Simulation summary

barium chromate(V) (Ba₃Cr₂O₈) (space group R-3m), +1.5% biaxial strain in the (10-10) plane by LDA => magnetization M 0.15 μB per atom
YCu2O4 (space group I41/a) by vdW-DF2 => magnetization M 0.13 μB per atom
Cs₂CrClBr₅ (space group I4mm), +2.4% biaxial strain in the (001) plane by SOGGA => magnetization M 0.23 μB per atom
MnTe₃ (space group P2₁/m) by MS1 => magnetization M 0.64 μB per atom
RbCo₃O₆ (space group C2/m), -1% biaxial strain in the (010) plane by BEEF-vdW => magnetization M 0.20 μB per atom
Zr₂VN₃ (space group Immm), +1% uniaxial strain along [100], other dimensions held by r2SCAN => magnetization M 0.34 μB per atom
MnFe3Co3Pt (space group Pmm2), +2.4% biaxial strain in the (010) plane by BEEF-vdW => magnetization M 2.11 μB per atom
beta-manganese(IV) oxide, +1.5% biaxial strain in the (001) plane by SCAN => magnetization M 0.00 μB per atom
Co₄AgNi (space group P-6m2) by PBEsol => magnetization M 1.22 μB per atom
Mg₅Pd₄Fe (space group P4/mmm) by PBEsol => magnetization M 0.22 μB per atom
W₂Fe₃As (space group P6₃/mmc), spins 120° order by LDA => magnetization M 0.00 μB per atom
Fe₄IrPdSi₂ (space group P-4m2) by PBEsol => magnetization M 1.19 μB per atom